First-principles data

Compound  Space group  Functional  Result
S3Tm2  Pnma, #62  r²SCAN  bulk/shear modulus ratio 1.84; compressional wave velocity 4.69 km s⁻¹; transverse elastic wave velocity v_t 2.63 km s⁻¹; average sound velocity 2.93 km s⁻¹; Debye temperature (Θ_D) 318 K; minimum lattice thermal conductivity κ_min 0.74 W m-1 K-1
MgRhRuTa  F-43m, #216  r²SCAN  N(E_F) including spin-orbit coupling 0.07 per eV per atom; cohesive energy E_c including the spin-orbit interaction 5.73 eV atom⁻¹
C6H11Cl2N3O10  P-1, #2  HSE06  calculated lowest direct bandgap 4.75 eV; calculated fundamental gap including spin–orbit effects 4.70 eV
Rh3Sb4Sr2Zn  P-4m2, #115  r²SCAN  density of states at the Fermi energy 0.44 per eV per atom
Rb2KSn2Cl7  C2/m  r2SCAN+rVV10 shifted to the HSE06 gap  real part of the refractive index for E ∥ a at 589 nm 1.85; refractive index n_b at 589 nm 1.93; RI (λ = 589 nm, ⊥ ab plane) 1.95
ZnBeSe2  Pmc21  r2SCAN shifted to the HSE06 gap  n_∞ 2.41; high-frequency dielectric constant 5.79; index of refraction n for 589 nm light 2.51; long-wavelength refractive-index anisotropy 0.037; birefringence Δn at 589 nm 0.042; reciprocal dispersive power 19
Ca2O8Ru3  C2/m, #12  r²SCAN  principal EFG component V_zz at the Ca site -2.39 ×10²¹ V/m²; EFG asymmetry parameter η at the Ca site 0.32; magnitude of the Ca quadrupole coupling constant 2.36 MHz; highest-frequency Ca NQR line 0.501 MHz
MgPd4Pt2  C2/m  r²SCAN  reflectivity for light of wavelength 450 nm 64 %; reflectivity for light of wavelength 550 nm 69 %; reflectivity for light of wavelength 633 nm 72 %; reflectivity for light of wavelength 650 nm 72 %